We ran Boltzmann transport at a constant relaxation time (r2SCAN's bands fitted to HSE06's, with spin-orbit coupling) on monoclinic Te8S (C2) (temperature: 300, bands: hse06, doping: 19) and found that its S (p = 10¹⁹ cm⁻³, T = 300 K, constant τ) is 274 uV/K, its conductivity effective mass m*c for 10¹⁹ cm⁻³ p-type doping at room temperature is 0.28 m_e, its Fermi surface complexity factor at a hole concentration of 10¹⁹ cm⁻³ and 300 K is 5.1, its p-type PF_max (300 K, τ = 10 fs) is 31.7 μW/(cm K²), its best-axis power factor S²σ at optimal hole doping at room temperature for a relaxation time of 10 fs is 73.2 μW/(cm K²) and its best-to-worst-axis S²σ ratio at room temperature, at the hole concentration that maximizes the best-axis S²σ is 8.1.